Task: estimate the GGA-PBEsol result for BiHg3I3 (space group Pm) (remark: without LO-TO splitting).
Answer: highest optical phonon frequency at Γ 155 cm⁻¹

Q: What does GGA-PBEsol give for Cu7Nb (space group Fm-3m) (remark: doubtful)?
A: The net spin moment is 0.2 μB per atom.

Q: What does r2SCAN+D3(BJ) give for C18H10Se4 (space group P-1)?
A: The formation energy is 0.1 eV per atom.

Q: What does r²SCAN give for V2CS (space group P63/mmc)?
A: The a-axis lattice constant is 3.128 Å, the length of lattice vector c is 10.62 Å, the density is 5.388 g/cm³ and the mean NN distance is 2.158 Å.

Q: What does PET-OMat-S (machine-learned potential) give for SnMo8 (space group I4/mmm)?
A: The elastic stiffness coefficient c11 is 266.0 GPa, the elastic stiffness coefficient c12 is 237.8 GPa, the elastic stiffness coefficient c13 is 161.4 GPa, the elastic stiffness coefficient c33 is 275.5 GPa and the elastic stiffness coefficient c44 is 47.27 GPa.

Task: estimate the r²SCAN result for ScNiNS (space group P4/mmm) (remark: doubtful: a missing or small moment may come from starting with too little spin, or none).
Answer: density of states N(E) averaged over approximately EF ± 0.4 eV 0.409 states/eV per atom

Q: What does vdW-DF-cx give for Ir3Ga (space group Fm-3m)?
A: The density of states N(E) averaged over approximately EF ± 0.2 eV is 1.909 states/eV per atom, the mean Fermi speed is 1.865 10⁵ m/s and the max. atomic spin moment ms is 0.011 μB.

Q: What does PET-OMat-S (machine-learned potential) give for Ga2AgMnTe4 (space group I-42m)?
A: The atomic volume is 32 Å³ per atom.

Task: estimate the MS1 result for FeCuC5N6O (space group I4mm) (+1.6% biaxial strain in the (110) plane, other dimensions held).
Answer: net spin moment 0.1 μB per atom

Task: estimate the rMGGAC result for MnPt6Zn (space group P4/mmm).
Answer: net spin moment 0.6 μB per atom

Task: estimate the HSE06 result for GaTa2C (space group R-3m).
Answer: Debye temperature from elastic constants 301.8 K

Q: What does HLE17 give for ZrHfS3Se (space group Cm) (remark: doubtful)?
A: The average electron effective mass is 0.76 m0.

Q: What does PET-MAD-S 1.6 (machine-learned potential) give for Nb3TiTa2C6 (space group P3m1)?
A: The GH is 70.39 GPa, the VRH Young's modulus is 189.6 GPa, the elastic stiffness coefficient c11 is 303.3 GPa, the elastic stiffness coefficient c12 is 149.7 GPa, the elastic stiffness coefficient c13 is 166.4 GPa and the elastic stiffness coefficient c33 is 280.3 GPa.

Q: What does HSE06 give for Au2RbAs (space group Cmcm) (with the lattice vectors of CsAu2As)?
A: The calculated smallest direct gap is 1.767 eV.

Task: estimate the PET-OMAD-S (machine-learned potential) result for RuZr2Hf3N6 (space group P3m1).
Answer: atomic volume 11 Å³ per atom

Task: estimate the r²SCAN result for PtLuC2 (space group P4/nmm).
Answer: formation energy -0.2 eV per atom